| Formula | Symmetry | Theory | Theoretical bandgap [eV] | experiment |
|---|---|---|---|---|
| rhombohedral Pt3Au5 | R-3m | HSE06 | 0.00 | - |
| 8H-zinc sulphide | - | HISS+SOC | 3.91 | band gap = 3.83 eV (8H) |